DFT results

| Formula | System | Functional | Remark | Shortest bond from adsorbate C to surface Ti [Å] |
|---|---|---|---|---|
| CO$_{2}$ adsorbed at the bare TiN(111) surface terminated by Ti atoms | 1.08 intact molecules per nm² | vdW-DF2 | the program warned about an electronic state; at best metastable, as a reacted form is lower in r2SCAN+rVV10 | 2.17 |
| InMe3 adsorbed on bare C54-TiSi2(001) | 0.64 intact molecules per nm² | rev-vdW-DF2 | the thin slab distorts; the surface is metastable, as it has a lower form; at best metastable, as a reacted form is lower in r2SCAN+rVV10 | 2.30 |